Relaxed structures from a DFT study of P on Si's site at the threading edge (a-type) dislocation in SiC (P63mc)

They can include metastable forms and reference structures, such as a clean host or a free molecule. Learned potentials proposed many of the starting structures, and made any amorphous part.

The defect in the dipole's cell (C240PSi239, charge +1), relaxed in r2SCAN:
480
Lattice="13.9724 -16.1839 0.0157 16.7774 16.1839 -0.0009 0 0 10.0766" pbc="T T T"
Si 19.757 -5.745 0.012
Si 3.01 -3.268 0.006
Si 8.907 -3.334 0.008
Si 11.856 -3.202 0.007
Si 9.95 -0.527 0.007
Si 16.02 -0.387 0.009
Si 26.491 -0.409 0.012
Si 19.141 -0.254 0.049
Si 23.328 -0.306 0.019
Si 4.046 2.11 0.01
Si 7.647 2.096 0.023
Si 10.847 2.24 0.003
Si 9.008 4.911 0.002
Si 21.184 5.203 0.011
Si 16.811 13.047 0.001
Si 4.81 -0.771 0.076
Si 7.117 -0.804 0.112
C 5.961 -3.472 1.85
C 19.715 2.601 1.833
C 14.839 -13.965 1.9
C 10.423 -11.255 1.889
C 13.493 -11.275 1.898
C 16.626 -11.31 1.908
C 8.997 -8.598 1.883
C 12.038 -8.607 1.892
C 15.119 -8.586 1.9
C 18.235 -8.563 1.907
C 21.333 -8.543 1.91
C 7.486 -6.012 1.876
C 10.507 -5.967 1.886
C 13.535 -5.904 1.895
C 16.625 -5.838 1.9
C 22.901 -5.764 1.906
C 19.765 -5.727 1.912
C 8.914 -3.37 1.884
C 3.025 -3.263 1.888
C 11.859 -3.227 1.896
C 14.895 -3.164 1.897
C 24.612 -3.082 1.908
C 18.035 -3.045 1.903
C 21.387 -2.951 1.894
C 7.308 -0.765 1.935
C 4.681 -0.678 1.927
C 1.835 -0.492 1.876
C 10.041 -0.549 1.886
C 12.98 -0.458 1.891
C 15.995 -0.39 1.897
C 26.52 -0.415 1.901
C 29.585 -0.445 1.898
C 23.413 -0.316 1.9
C 18.98 -0.106 1.871
C 4.101 2.101 1.897
C 7.501 2.056 1.904
C 10.775 2.21 1.894
C 28.506 2.249 1.892
C 13.879 2.298 1.882
C 25.479 2.299 1.882
C 16.845 2.408 1.862
C 22.579 2.475 1.858
C 5.818 4.816 1.894
C 8.976 4.884 1.902
C 12.101 4.972 1.891
C 15.153 5.041 1.881
C 24.19 5.023 1.876
C 18.147 5.12 1.874
C 21.179 5.136 1.881
C 22.724 7.647 1.877
C 10.47 7.668 1.893
C 13.561 7.699 1.887
C 16.608 7.723 1.882
C 19.65 7.694 1.879
C 21.202 10.216 1.874
C 18.177 10.333 1.883
C 12.055 10.386 1.889
C 15.137 10.379 1.885
C 16.817 13.032 1.887
C 13.762 13.062 1.888
Si 13.206 -14.86 2.528
Si 11.918 -12.163 2.525
Si 15.016 -12.183 2.524
Si 10.5 -9.494 2.524
Si 13.566 -9.494 2.526
Si 16.671 -9.492 2.527
Si 19.789 -9.51 2.527
Si 9.002 -6.861 2.523
Si 5.949 -6.818 2.521
Si 12.033 -6.839 2.524
Si 15.099 -6.783 2.525
Si 18.218 -6.712 2.528
Si 21.328 -6.684 2.532
Si 7.458 -4.295 2.515
Si 4.452 -4.247 2.515
Si 10.427 -4.216 2.521
Si 13.417 -4.12 2.523
Si 16.519 -4.028 2.525
Si 26.14 -4.01 2.535
Si 19.729 -3.853 2.54
Si 22.974 -3.947 2.548
Si 5.984 -1.77 2.511
Si 8.736 -1.627 2.52
Si 3.193 -1.501 2.534
Si 11.577 -1.442 2.52
Si 14.569 -1.377 2.513
Si 24.903 -1.309 2.542
Si 27.998 -1.348 2.532
Si 17.699 -1.246 2.499
Si 5.701 0.984 2.473
Si 9.28 1.169 2.505
Si 2.366 1.257 2.506
Si 12.437 1.317 2.512
Si 15.469 1.391 2.506
Si 23.922 1.441 2.533
Si 26.919 1.355 2.528
Si 18.386 1.546 2.47
Si 4.207 3.916 2.502
Si 7.418 3.894 2.501
Si 10.59 4.015 2.511
Si 13.678 4.09 2.513
Si 25.647 4.069 2.522
Si 16.69 4.17 2.508
Si 22.656 4.227 2.527
Si 19.668 4.308 2.521
Si 8.929 6.719 2.517
Si 12.035 6.775 2.517
Si 15.097 6.816 2.517
Si 24.233 6.762 2.521
Si 18.124 6.855 2.52
Si 21.182 6.854 2.523
Si 19.666 9.42 2.521
Si 10.483 9.487 2.519
Si 13.587 9.485 2.518
Si 16.639 9.478 2.52
Si 15.258 12.15 2.519
Si 18.27 12.083 2.521
Si 17.062 14.807 2.517
Si 21.093 1.797 2.642
Si 21.886 -1.27 2.656
C 5.962 -1.86 4.327
C 13.254 -14.866 4.426
C 11.939 -12.171 4.421
C 15.034 -12.186 4.424
C 10.507 -9.504 4.415
C 13.576 -9.499 4.422
C 16.678 -9.493 4.429
C 19.792 -9.523 4.435
C 9.005 -6.874 4.406
C 12.033 -6.851 4.416
C 5.945 -6.83 4.402
C 15.098 -6.788 4.426
C 18.221 -6.716 4.434
C 21.33 -6.695 4.439
C 4.446 -4.277 4.387
C 7.459 -4.327 4.391
C 10.424 -4.242 4.405
C 13.4 -4.132 4.419
C 16.507 -4.031 4.43
C 26.161 -4.018 4.435
C 19.741 -3.837 4.444
C 8.761 -1.703 4.401
C 3.237 -1.523 4.408
C 11.537 -1.469 4.414
C 14.522 -1.401 4.41
C 28.055 -1.359 4.426
C 17.645 -1.288 4.405
C 21.95 -1.283 4.405
C 24.969 -1.308 4.429
C 5.651 1.06 4.417
C 9.259 1.172 4.422
C 2.405 1.26 4.417
C 12.386 1.306 4.417
C 26.968 1.344 4.42
C 15.413 1.381 4.411
C 23.967 1.418 4.411
C 18.311 1.587 4.385
C 21.115 1.656 4.392
C 4.211 3.925 4.412
C 7.41 3.866 4.415
C 10.578 4.004 4.415
C 13.661 4.074 4.413
C 25.66 4.056 4.416
C 16.673 4.163 4.406
C 22.668 4.211 4.403
C 19.654 4.284 4.405
C 8.923 6.705 4.42
C 12.033 6.762 4.417
C 15.095 6.805 4.411
C 18.119 6.843 4.403
C 21.177 6.84 4.4
C 24.236 6.757 4.406
C 19.664 9.406 4.399
C 10.491 9.469 4.423
C 13.596 9.476 4.415
C 16.646 9.469 4.407
C 15.282 12.139 4.411
C 18.287 12.071 4.401
C 17.114 14.791 4.412
C 22.984 -3.98 4.457
Si 14.873 -13.971 5.048
Si 10.44 -11.263 5.045
Si 13.51 -11.282 5.044
Si 16.634 -11.315 5.041
Si 9.002 -8.604 5.043
Si 12.043 -8.616 5.044
Si 15.121 -8.593 5.044
Si 18.237 -8.575 5.046
Si 21.332 -8.557 5.048
Si 7.482 -6.03 5.042
Si 10.502 -5.982 5.043
Si 13.525 -5.916 5.044
Si 16.618 -5.848 5.045
Si 19.768 -5.743 5.045
Si 5.957 -3.518 5.045
Si 8.902 -3.425 5.048
Si 3.05 -3.278 5.035
Si 11.829 -3.245 5.042
Si 14.863 -3.178 5.042
Si 18.023 -3.067 5.046
Si 24.643 -3.087 5.05
Si 4.795 -0.697 5.002
Si 12.904 -0.47 5.046
Si 15.885 -0.374 5.042
Si 26.593 -0.426 5.044
Si 23.478 -0.347 5.018
Si 7.49 2.014 5.039
Si 4.103 2.113 5.024
Si 10.746 2.205 5.038
Si 28.547 2.239 5.047
Si 13.833 2.288 5.04
Si 25.516 2.285 5.045
Si 16.79 2.417 5.043
Si 22.592 2.456 5.021
Si 19.729 2.554 5.017
Si 5.817 4.803 5.032
Si 8.966 4.861 5.028
Si 12.088 4.96 5.034
Si 15.137 5.035 5.036
Si 24.201 5.022 5.041
Si 18.14 5.114 5.038
Si 21.179 5.12 5.028
Si 22.721 7.639 5.039
Si 10.472 7.652 5.035
Si 13.561 7.692 5.036
Si 16.609 7.718 5.037
Si 19.649 7.688 5.038
Si 21.199 10.204 5.04
Si 18.188 10.327 5.036
Si 12.069 10.377 5.037
Si 15.151 10.373 5.037
Si 16.851 13.024 5.037
Si 13.799 13.056 5.035
Si 22.915 -5.787 5.055
Si 21.44 -2.946 5.059
Si 7.276 -1.027 5.098
Si 9.966 -0.565 5.063
Si 1.914 -0.501 5.057
Si 29.653 -0.453 5.053
Si 18.74 -0.038 5.077
C 14.86 -13.967 6.942
C 13.501 -11.271 6.934
C 16.625 -11.307 6.937
C 10.435 -11.249 6.93
C 9.004 -8.581 6.923
C 12.04 -8.597 6.931
C 15.118 -8.583 6.937
C 18.235 -8.576 6.945
C 21.334 -8.552 6.948
C 7.486 -5.999 6.916
C 10.498 -5.948 6.925
C 13.527 -5.896 6.933
C 16.623 -5.839 6.942
C 19.757 -5.743 6.946
C 5.956 -3.498 6.906
C 8.875 -3.352 6.914
C 3.042 -3.277 6.905
C 11.822 -3.22 6.926
C 14.872 -3.161 6.933
C 24.595 -3.065 6.949
C 18.024 -3.047 6.942
C 5.135 -0.782 6.875
C 6.775 -0.808 6.888
C 9.811 -0.552 6.94
C 2.033 -0.507 6.939
C 12.879 -0.467 6.931
C 29.671 -0.451 6.941
C 15.927 -0.409 6.919
C 26.583 -0.423 6.936
C 23.508 -0.337 6.908
C 19.007 -0.25 6.904
C 4.104 2.115 6.927
C 7.583 2.088 6.937
C 10.795 2.227 6.934
C 28.534 2.246 6.936
C 13.876 2.295 6.93
C 25.508 2.299 6.932
C 16.862 2.377 6.926
C 22.616 2.546 6.892
C 19.749 2.55 6.917
C 5.828 4.796 6.933
C 8.993 4.898 6.924
C 12.109 4.983 6.926
C 15.162 5.038 6.923
C 18.163 5.115 6.916
C 24.201 5.053 6.92
C 21.174 5.175 6.898
C 10.471 7.678 6.931
C 13.566 7.706 6.926
C 16.615 7.727 6.92
C 19.646 7.713 6.913
C 22.722 7.67 6.915
C 21.197 10.225 6.912
C 18.182 10.341 6.916
C 12.054 10.396 6.931
C 15.146 10.386 6.924
C 16.846 13.035 6.92
C 13.777 13.066 6.925
C 22.884 -5.747 6.955
C 21.321 -2.886 6.965
Si 4.582 -2.49 7.546
P 20.137 0.933 7.533
Si 16.518 -13.11 7.57
Si 13.352 -13.049 7.568
Si 11.988 -10.369 7.565
Si 15.081 -10.388 7.565
Si 18.227 -10.432 7.567
Si 8.963 -10.314 7.565
Si 7.49 -7.712 7.563
Si 10.523 -7.704 7.564
Si 13.568 -7.689 7.564
Si 16.665 -7.668 7.566
Si 19.778 -7.615 7.568
Si 5.959 -5.18 7.563
Si 8.965 -5.097 7.567
Si 11.971 -5.006 7.563
Si 15.029 -4.964 7.563
Si 18.145 -4.882 7.565
Si 24.488 -4.869 7.569
Si 21.318 -4.789 7.573
Si 7.345 -2.547 7.569
Si 10.25 -2.332 7.564
Si 13.262 -2.258 7.561
Si 16.34 -2.198 7.562
Si 26.251 -2.196 7.568
Si 19.551 -2.086 7.562
Si 23.07 -2.093 7.57
Si 3.756 0.342 7.567
Si 8.09 0.337 7.587
Si 0.557 0.446 7.56
Si 11.234 0.452 7.569
Si 14.29 0.519 7.568
Si 25.148 0.537 7.566
Si 28.201 0.479 7.57
Si 17.266 0.631 7.58
Si 22.342 0.873 7.551
Si 5.836 2.926 7.57
Si 9.121 3.091 7.558
Si 12.273 3.194 7.56
Si 27.068 3.172 7.567
Si 15.306 3.27 7.564
Si 24.127 3.326 7.56
Si 18.238 3.397 7.568
Si 21.206 3.5 7.559
Si 7.386 5.771 7.554
Si 10.518 5.859 7.555
Si 13.609 5.922 7.557
Si 16.638 5.979 7.559
Si 19.657 6.004 7.561
Si 22.715 5.962 7.561
Si 21.189 8.516 7.56
Si 8.905 8.588 7.558
Si 12.019 8.597 7.556
Si 15.096 8.616 7.557
Si 18.141 8.6 7.557
Si 19.729 11.164 7.556
Si 13.633 11.287 7.555
Si 16.703 11.267 7.556
Si 18.423 13.904 7.555
Si 15.379 13.961 7.554
C 8.949 -10.311 9.446
C 7.492 -7.697 9.442
C 5.963 -5.15 9.434
C 8.982 -5.079 9.449
C 4.525 -2.476 9.429
C 7.404 -2.505 9.434
C 3.566 0.369 9.435
C 8.291 0.376 9.442
C 17.442 0.616 9.439
C 20.387 0.903 9.365
C 22.017 0.855 9.415
C 15.357 3.279 9.443
C 24.086 3.323 9.433
C 18.282 3.401 9.425
C 21.196 3.534 9.418
C 16.65 5.985 9.442
C 19.66 6.016 9.438
C 22.716 5.976 9.438
C 21.194 8.526 9.441
C 15.093 8.624 9.449
C 18.137 8.605 9.444
C 19.715 11.169 9.446
C 16.686 11.276 9.449
C 18.373 13.915 9.446
C 15.33 13.969 9.449
C 14.429 -15.725 9.46
C 16.487 -13.1 9.473
C 13.312 -13.039 9.463
C 11.972 -10.361 9.457
C 15.069 -10.38 9.467
C 18.226 -10.431 9.474
C 10.523 -7.696 9.452
C 13.569 -7.679 9.461
C 16.667 -7.66 9.468
C 19.777 -7.601 9.475
C 22.877 -7.587 9.476
C 11.987 -4.988 9.457
C 15.046 -4.949 9.461
C 18.154 -4.868 9.468
C 24.475 -4.86 9.471
C 21.316 -4.779 9.477
C 10.303 -2.307 9.453
C 13.315 -2.239 9.458
C 16.391 -2.179 9.463
C 26.203 -2.187 9.469
C 23.021 -2.09 9.474
C 19.582 -2.048 9.479
C 11.349 0.473 9.45
C 14.394 0.532 9.455
C 25.011 0.546 9.463
C 28.115 0.487 9.463
C 5.841 2.886 9.467
C 9.157 3.107 9.466
C 12.318 3.209 9.456
C 27.026 3.182 9.453
C 7.388 5.775 9.461
C 10.53 5.87 9.459
C 13.624 5.931 9.45
C 12.017 8.605 9.454
C 13.614 11.295 9.452
Si 14.81 -13.962 10.087
Si 13.48 -11.264 10.085
Si 16.609 -11.302 10.088
Si 10.416 -11.239 10.082
Si 8.997 -8.572 10.081
Si 12.035 -8.59 10.082
Si 15.112 -8.578 10.083
Si 18.233 -8.572 10.085
Si 21.333 -8.545 10.088
Si 7.486 -5.976 10.081
Si 10.505 -5.94 10.082
Si 13.534 -5.886 10.082
Si 16.627 -5.835 10.081
Si 22.886 -5.744 10.085
Si 5.956 -3.433 10.065
Si 14.901 -3.148 10.081
Si 24.576 -3.058 10.088
Si 18.043 -3.048 10.081
Si 21.327 -2.92 10.076
Si 1.903 -0.496 10.069
Si 12.963 -0.449 10.082
Si 29.59 -0.441 10.088
Si 13.928 2.31 10.075
Si 25.456 2.312 10.081
Si 28.484 2.254 10.084
Si 16.916 2.39 10.067
Si 22.559 2.536 10.069
Si 19.801 2.596 10.056
Si 5.828 4.795 10.071
Si 12.127 4.996 10.076
Si 15.179 5.052 10.074
Si 18.176 5.135 10.076
Si 24.185 5.054 10.077
Si 10.476 7.686 10.074
Si 13.568 7.716 10.074
Si 16.615 7.738 10.076
Si 19.65 7.731 10.08
Si 22.728 7.686 10.079
Si 21.202 10.248 10.078
Si 18.172 10.348 10.078
Si 12.047 10.404 10.073
Si 15.134 10.396 10.075
Si 13.746 13.077 10.074

The defect in the dipole's cell (C240PSi239, charge +1), relaxed in r2SCAN:
480
Lattice="13.9724 -16.1839 0.0157 16.7774 16.1839 -0.0009 0 0 10.0766" pbc="T T T"
Si 3.01 -3.27 0.006
Si 8.905 -3.336 0.008
Si 11.854 -3.204 0.007
Si 9.948 -0.528 0.007
Si 26.499 -0.41 0.012
Si 23.338 -0.301 0.016
Si 4.046 2.11 0.01
Si 7.646 2.096 0.023
Si 9.007 4.911 0.001
Si 16.812 13.045 0.001
Si 4.81 -0.772 0.076
Si 7.117 -0.806 0.111
Si 19.159 -0.244 0.054
C 5.961 -3.474 1.849
C 19.711 2.608 1.837
C 14.84 -13.966 1.9
C 10.422 -11.258 1.891
C 13.493 -11.277 1.898
C 16.626 -11.31 1.908
C 8.995 -8.602 1.884
C 12.037 -8.61 1.893
C 15.118 -8.587 1.9
C 18.235 -8.562 1.907
C 21.333 -8.541 1.91
C 7.484 -6.015 1.876
C 10.505 -5.97 1.886
C 13.533 -5.906 1.895
C 16.623 -5.838 1.899
C 22.9 -5.76 1.906
C 19.764 -5.722 1.912
C 8.912 -3.373 1.883
C 3.025 -3.265 1.887
C 11.857 -3.229 1.895
C 14.891 -3.165 1.896
C 24.616 -3.083 1.907
C 18.03 -3.042 1.902
C 21.388 -2.94 1.893
C 7.308 -0.767 1.934
C 4.682 -0.679 1.927
C 10.04 -0.55 1.885
C 1.837 -0.494 1.875
C 12.976 -0.459 1.889
C 15.986 -0.39 1.89
C 26.53 -0.417 1.901
C 29.59 -0.446 1.898
C 23.435 -0.319 1.899
C 18.961 -0.096 1.885
C 4.101 2.1 1.897
C 7.501 2.055 1.904
C 10.774 2.209 1.893
C 28.507 2.247 1.894
C 13.879 2.297 1.882
C 25.477 2.297 1.886
C 16.844 2.41 1.863
C 22.564 2.457 1.867
C 5.818 4.816 1.894
C 8.976 4.884 1.901
C 12.101 4.971 1.891
C 15.152 5.041 1.882
C 24.185 5.014 1.879
C 18.147 5.116 1.875
C 21.177 5.13 1.884
C 22.722 7.643 1.879
C 10.469 7.669 1.893
C 13.561 7.698 1.887
C 16.608 7.721 1.882
C 19.65 7.692 1.878
C 21.201 10.214 1.874
C 18.178 10.33 1.883
C 12.056 10.384 1.889
C 15.138 10.377 1.885
C 16.819 13.031 1.887
C 13.765 13.06 1.888
Si 13.207 -14.862 2.528
Si 11.917 -12.165 2.526
Si 15.016 -12.184 2.525
Si 10.499 -9.497 2.525
Si 13.566 -9.496 2.526
Si 16.671 -9.492 2.526
Si 19.789 -9.509 2.526
Si 9.001 -6.865 2.523
Si 5.948 -6.822 2.522
Si 12.032 -6.842 2.524
Si 15.098 -6.784 2.525
Si 18.217 -6.71 2.527
Si 21.327 -6.68 2.532
Si 7.457 -4.298 2.515
Si 4.452 -4.25 2.515
Si 10.425 -4.219 2.521
Si 13.415 -4.122 2.523
Si 16.516 -4.029 2.523
Si 26.143 -4.011 2.535
Si 22.975 -3.942 2.547
Si 19.728 -3.845 2.54
Si 5.984 -1.772 2.51
Si 8.735 -1.629 2.52
Si 3.195 -1.502 2.534
Si 11.574 -1.444 2.519
Si 14.563 -1.378 2.51
Si 24.916 -1.311 2.542
Si 28.005 -1.349 2.533
Si 17.682 -1.246 2.495
Si 5.7 0.984 2.473
Si 9.28 1.168 2.504
Si 2.367 1.256 2.506
Si 12.436 1.315 2.51
Si 15.468 1.388 2.5
Si 23.922 1.436 2.532
Si 26.919 1.352 2.529
Si 18.386 1.559 2.464
Si 4.207 3.916 2.502
Si 7.417 3.893 2.501
Si 10.589 4.014 2.51
Si 13.676 4.089 2.512
Si 25.645 4.065 2.524
Si 16.686 4.171 2.507
Si 22.65 4.215 2.531
Si 19.667 4.301 2.512
Si 8.928 6.721 2.516
Si 12.033 6.775 2.517
Si 15.096 6.815 2.517
Si 21.181 6.85 2.52
Si 24.23 6.756 2.523
Si 18.124 6.853 2.516
Si 19.666 9.418 2.52
Si 10.482 9.489 2.519
Si 13.587 9.484 2.518
Si 16.64 9.476 2.519
Si 15.259 12.148 2.519
Si 18.27 12.081 2.521
Si 17.065 14.805 2.517
Si 21.069 1.754 2.63
Si 21.912 -1.262 2.655
C 5.96 -1.863 4.327
C 13.254 -14.867 4.427
C 11.939 -12.172 4.422
C 15.034 -12.187 4.424
C 10.505 -9.506 4.416
C 13.574 -9.501 4.422
C 16.677 -9.494 4.429
C 19.791 -9.522 4.435
C 9.003 -6.876 4.406
C 12.031 -6.853 4.416
C 5.942 -6.837 4.402
C 15.095 -6.789 4.425
C 18.219 -6.714 4.434
C 21.328 -6.691 4.438
C 4.445 -4.28 4.387
C 7.456 -4.331 4.391
C 10.421 -4.244 4.404
C 13.396 -4.135 4.418
C 16.501 -4.033 4.428
C 26.164 -4.019 4.435
C 19.736 -3.827 4.443
C 8.759 -1.706 4.4
C 3.237 -1.526 4.408
C 11.532 -1.471 4.413
C 14.511 -1.403 4.408
C 28.062 -1.36 4.426
C 17.612 -1.281 4.39
C 21.966 -1.271 4.404
C 24.982 -1.309 4.427
C 5.652 1.059 4.417
C 9.26 1.171 4.422
C 2.405 1.259 4.417
C 12.391 1.305 4.416
C 26.962 1.343 4.422
C 15.43 1.378 4.406
C 23.946 1.418 4.411
C 18.362 1.624 4.42
C 21.072 1.735 4.416
C 4.211 3.924 4.412
C 7.409 3.866 4.415
C 10.578 4.003 4.415
C 13.661 4.073 4.413
C 25.658 4.054 4.418
C 16.672 4.164 4.406
C 19.648 4.241 4.426
C 22.67 4.216 4.406
C 8.923 6.706 4.419
C 12.032 6.761 4.416
C 15.095 6.803 4.411
C 18.125 6.834 4.4
C 21.168 6.828 4.398
C 24.235 6.755 4.408
C 19.663 9.403 4.398
C 10.489 9.472 4.422
C 13.596 9.474 4.415
C 16.648 9.464 4.407
C 15.285 12.136 4.411
C 18.288 12.068 4.401
C 17.118 14.789 4.412
C 22.983 -3.972 4.456
Si 14.873 -13.972 5.048
Si 10.44 -11.266 5.046
Si 13.509 -11.284 5.045
Si 16.634 -11.315 5.041
Si 9.002 -8.605 5.044
Si 12.042 -8.618 5.044
Si 15.119 -8.595 5.044
Si 18.236 -8.575 5.046
Si 21.331 -8.555 5.048
Si 7.48 -6.034 5.042
Si 10.5 -5.984 5.043
Si 13.522 -5.918 5.043
Si 16.615 -5.85 5.045
Si 19.765 -5.739 5.045
Si 5.956 -3.521 5.045
Si 8.899 -3.427 5.048
Si 3.05 -3.28 5.035
Si 11.825 -3.247 5.042
Si 14.857 -3.181 5.042
Si 18.012 -3.066 5.047
Si 4.794 -0.699 5.002
Si 12.897 -0.472 5.046
Si 15.869 -0.379 5.047
Si 23.496 -0.35 5.03
Si 26.602 -0.428 5.048
Si 7.491 2.013 5.039
Si 4.103 2.113 5.024
Si 10.747 2.205 5.038
Si 28.545 2.238 5.049
Si 13.837 2.287 5.04
Si 25.509 2.284 5.049
Si 22.597 2.474 5.045
P 19.733 2.565 5.029
Si 5.816 4.803 5.031
Si 8.965 4.861 5.028
Si 12.086 4.96 5.034
Si 15.132 5.036 5.039
Si 24.205 5.024 5.046
Si 21.189 5.118 5.042
Si 22.719 7.633 5.041
Si 10.47 7.654 5.035
Si 13.56 7.692 5.037
Si 16.609 7.715 5.038
Si 19.648 7.687 5.039
Si 21.199 10.202 5.04
Si 18.188 10.325 5.036
Si 12.069 10.376 5.037
Si 15.152 10.37 5.037
Si 16.853 13.023 5.037
Si 13.802 13.054 5.035
Si 22.913 -5.782 5.055
Si 24.648 -3.086 5.051
Si 21.439 -2.936 5.063
Si 7.274 -1.028 5.098
Si 9.962 -0.567 5.063
Si 1.916 -0.503 5.057
Si 29.658 -0.455 5.054
Si 18.7 -0.063 5.109
Si 16.785 2.426 5.056
Si 18.126 5.115 5.051
C 19.737 2.592 6.83
C 14.862 -13.968 6.942
C 10.435 -11.251 6.932
C 13.501 -11.273 6.935
C 16.626 -11.308 6.937
C 9.004 -8.582 6.924
C 12.039 -8.6 6.931
C 15.117 -8.586 6.937
C 18.235 -8.576 6.944
C 21.333 -8.551 6.947
C 7.485 -6.001 6.916
C 10.496 -5.95 6.925
C 13.524 -5.899 6.933
C 16.618 -5.845 6.941
C 19.755 -5.742 6.946
C 5.955 -3.499 6.906
C 8.873 -3.354 6.913
C 3.042 -3.279 6.904
C 11.818 -3.222 6.925
C 14.866 -3.164 6.932
C 18.011 -3.064 6.942
C 24.601 -3.069 6.948
C 5.135 -0.784 6.875
C 6.774 -0.81 6.888
C 9.807 -0.553 6.94
C 2.037 -0.509 6.939
C 12.871 -0.468 6.931
C 29.679 -0.452 6.942
C 15.909 -0.409 6.924
C 26.601 -0.423 6.939
C 18.946 -0.303 6.89
C 23.556 -0.342 6.913
C 4.105 2.114 6.927
C 7.583 2.088 6.936
C 10.794 2.226 6.933
C 28.537 2.244 6.937
C 13.876 2.293 6.929
C 25.511 2.297 6.934
C 16.861 2.373 6.928
C 22.626 2.545 6.901
C 5.828 4.796 6.933
C 8.993 4.898 6.924
C 12.108 4.982 6.926
C 15.161 5.036 6.925
C 18.153 5.127 6.919
C 24.204 5.052 6.924
C 21.179 5.178 6.903
C 10.47 7.678 6.93
C 13.566 7.704 6.927
C 16.613 7.729 6.92
C 19.646 7.713 6.913
C 22.722 7.669 6.916
C 21.197 10.224 6.912
C 18.183 10.339 6.916
C 12.055 10.394 6.931
C 15.146 10.385 6.924
C 16.848 13.033 6.92
C 13.781 13.064 6.925
C 22.884 -5.745 6.955
C 21.318 -2.88 6.964
Si 4.581 -2.491 7.546
Si 22.339 0.839 7.537
Si 20.128 0.897 7.523
Si 18.241 3.403 7.548
Si 21.204 3.489 7.542
Si 13.353 -13.051 7.568
Si 16.518 -13.111 7.57
Si 11.988 -10.371 7.566
Si 15.081 -10.39 7.565
Si 18.226 -10.432 7.567
Si 8.965 -10.315 7.567
Si 7.49 -7.713 7.563
Si 10.522 -7.706 7.565
Si 13.567 -7.692 7.564
Si 16.662 -7.671 7.565
Si 19.777 -7.614 7.567
Si 5.958 -5.181 7.563
Si 8.964 -5.099 7.567
Si 11.969 -5.008 7.562
Si 15.025 -4.967 7.562
Si 18.139 -4.888 7.563
Si 24.49 -4.869 7.569
Si 21.317 -4.782 7.571
Si 7.344 -2.548 7.569
Si 10.248 -2.334 7.563
Si 13.257 -2.26 7.56
Si 16.334 -2.203 7.561
Si 26.257 -2.195 7.568
Si 19.529 -2.082 7.557
Si 23.079 -2.087 7.569
Si 3.757 0.341 7.567
Si 8.088 0.336 7.586
Si 0.561 0.445 7.561
Si 11.23 0.45 7.568
Si 14.284 0.515 7.568
Si 25.159 0.53 7.568
Si 28.209 0.476 7.571
Si 17.274 0.612 7.576
Si 5.836 2.926 7.57
Si 9.121 3.09 7.558
Si 12.272 3.192 7.559
Si 27.07 3.168 7.568
Si 15.307 3.266 7.567
Si 24.13 3.323 7.567
Si 7.386 5.772 7.554
Si 10.517 5.859 7.555
Si 13.607 5.921 7.557
Si 16.633 5.984 7.562
Si 19.657 6.004 7.562
Si 22.719 5.961 7.565
Si 21.19 8.515 7.56
Si 8.904 8.59 7.557
Si 12.018 8.596 7.556
Si 15.094 8.617 7.557
Si 18.141 8.6 7.557
Si 19.729 11.163 7.556
Si 13.634 11.286 7.555
Si 16.704 11.266 7.556
Si 18.425 13.903 7.555
Si 15.382 13.96 7.554
C 8.948 -10.313 9.449
C 7.491 -7.7 9.443
C 5.962 -5.152 9.434
C 8.981 -5.082 9.449
C 4.524 -2.478 9.429
C 7.403 -2.506 9.433
C 3.568 0.368 9.435
C 8.29 0.375 9.441
C 11.346 0.472 9.449
C 17.441 0.613 9.441
C 20.399 0.906 9.409
C 22.033 0.852 9.424
C 15.359 3.277 9.445
C 24.087 3.32 9.44
C 18.294 3.392 9.41
C 21.193 3.528 9.406
C 16.651 5.982 9.445
C 19.661 6.014 9.438
C 22.716 5.972 9.442
C 21.194 8.523 9.441
C 15.094 8.621 9.449
C 18.137 8.603 9.444
C 19.715 11.167 9.445
C 16.687 11.274 9.449
C 18.374 13.914 9.446
C 15.332 13.967 9.449
C 14.433 -15.726 9.46
C 16.488 -13.101 9.473
C 13.314 -13.041 9.463
C 11.972 -10.363 9.458
C 15.069 -10.382 9.467
C 18.227 -10.431 9.474
C 10.522 -7.698 9.452
C 13.567 -7.68 9.461
C 16.666 -7.661 9.467
C 19.776 -7.6 9.474
C 22.877 -7.586 9.476
C 11.985 -4.99 9.457
C 15.043 -4.951 9.461
C 18.152 -4.869 9.467
C 24.476 -4.861 9.47
C 21.315 -4.776 9.476
C 10.301 -2.309 9.452
C 13.312 -2.24 9.457
C 16.387 -2.18 9.461
C 26.207 -2.189 9.469
C 23.026 -2.088 9.474
C 19.578 -2.047 9.481
C 14.39 0.531 9.454
C 25.024 0.545 9.464
C 28.122 0.486 9.463
C 5.841 2.885 9.467
C 9.157 3.107 9.465
C 12.318 3.207 9.455
C 27.027 3.18 9.454
C 7.388 5.775 9.461
C 10.53 5.87 9.459
C 13.624 5.929 9.451
C 12.018 8.604 9.454
C 13.616 11.294 9.451
Si 14.812 -13.963 10.087
Si 13.481 -11.266 10.085
Si 16.609 -11.303 10.087
Si 10.416 -11.242 10.083
Si 8.996 -8.575 10.082
Si 12.034 -8.593 10.083
Si 15.112 -8.58 10.083
Si 18.233 -8.571 10.085
Si 21.333 -8.543 10.088
Si 7.485 -5.978 10.081
Si 10.504 -5.943 10.082
Si 13.533 -5.888 10.081
Si 16.626 -5.835 10.08
Si 19.756 -5.741 10.087
Si 22.885 -5.741 10.084
Si 5.956 -3.435 10.064
Si 14.899 -3.149 10.079
Si 24.577 -3.057 10.086
Si 18.043 -3.047 10.078
Si 21.326 -2.913 10.072
Si 1.905 -0.497 10.069
Si 12.96 -0.45 10.08
Si 16.017 -0.389 10.08
Si 29.595 -0.442 10.088
Si 10.846 2.239 10.079
Si 13.927 2.308 10.074
Si 25.458 2.308 10.082
Si 28.486 2.252 10.085
Si 16.923 2.384 10.058
Si 22.557 2.524 10.064
Si 19.81 2.575 10.051
Si 5.828 4.795 10.071
Si 12.126 4.995 10.075
Si 15.178 5.05 10.074
Si 24.185 5.049 10.08
Si 18.18 5.126 10.069
Si 21.183 5.193 10.082
Si 10.475 7.687 10.074
Si 13.568 7.715 10.074
Si 16.616 7.735 10.076
Si 19.651 7.729 10.079
Si 22.728 7.682 10.08
Si 21.202 10.246 10.078
Si 18.172 10.346 10.078
Si 12.047 10.404 10.072
Si 15.135 10.394 10.075
Si 13.748 13.076 10.074
